{"formula": "In2Ga2Sb3As", "sg": "R3m", "xc": "r2SCAN+rVV10", "remark": "doubtful: it includes the strain energy of another functional's geometry", "formation energy per atom [eV/atom]": -0.2}
{"formula": "intermetallic CoPt", "sg": "P-3m1", "measured": "CoPt (P4/mmm): formation enthalpy = -26.8 kJ/mol (ordered)", "xc": "PET-OMat-S (machine-learned potential)", "formation energy per atom [eV/atom]": 0.0}